We ran RPBE on β-Sn3N4 (space group P63/m) (remark: doubtful: it includes the strain energy of another functional's geometry) and found that its enthalpy of formation is 0.5 eV per atom.
We ran PBE+U on Mg2GdPtCd2 (space group P-62m) and found that its enthalpy of formation is -0.5 eV per atom.
When O4SiSn (space group P6_3, hexagonal) is calculated with DFT (LDA) (remark: doubtful: it includes the strain energy of another functional's geometry), the enthalpy of formation is -2.3 eV per atom.
When TiFeSb (space group F-43m) is calculated with DFT-PBEsol, the enthalpy of formation is -0.4 eV per atom.